First-principles data

Within DD-PBE0 on HSE06 geometries, a vacancy–phosphorus defect pair (V_Si–P_Ge) in zinc-blende SiGe (space group F-43m, No. 216) (an ordered alloy, charge 0, spin 1/2, about Cs symmetry, nucleus: Ge with 3 Si at 2.41 to 2.50 Å, 3.64 Å from the atom with the most spin, mean of 2 alike) (remark: rough, as it's sensitive to the k-mesh; the isotropic part lacks core polarization) is found to have an isotropic ⁷³Ge hyperfine constant of -24.2 MHz and an anisotropic ⁷³Ge hyperfine coupling constant b (A∥ = a + 2b) of -1.37 MHz.
F on O's site in α-quartz GeO2 (space group P3121) (charge 0, spin 1/2, about C1 symmetry, nucleus: Ge with 3 O at 1.77 to 1.78 Å, with the most spin) was studied in HSE (remark: this charge is never the stable one; the isotropic part lacks core polarization), where its isotropic ⁷³Ge hyperfine constant equals -753 MHz and its anisotropic ⁷³Ge hyperfine coupling constant b (A∥ = a + 2b) equals -19.4 MHz.
Within DD-PBE0 on HSE06 geometries, a substitutional nitrogen impurity (N_Ge) in diamond-cubic germanium (space group Fd-3m, No. 227) (at the measured lattice, charge 0, spin 1/2, about C3v symmetry, nucleus: Ge with 4 Ge at 2.45 to 2.46 Å, 8.26 Å from the atom with the most spin, mean of 6 alike) (remark: probably depends on the cell's size; sensitive to the k-mesh; rough, as it's sensitive to the k-mesh; the isotropic part lacks core polarization) is found to have an isotropic ⁷³Ge hyperfine constant of -9.11 MHz and an anisotropic ⁷³Ge hyperfine coupling constant b (A∥ = a + 2b) of -0.20 MHz.